DFT results

1. O interstitial at the asymmetric 22° (10 $\bar{9}$ $\bar{1}$ 7)/(5 $\bar{1}$1 6 7) grain boundary in hcp Ru, ML-potential energy ranking 70 of 136 (1 = lowest energy), solute loading 0.84 atoms per nm²: r2SCAN (remark: not checked against measurements) segregation energy from its most stable site in bulk Ru (negative if bound) -0.91 eV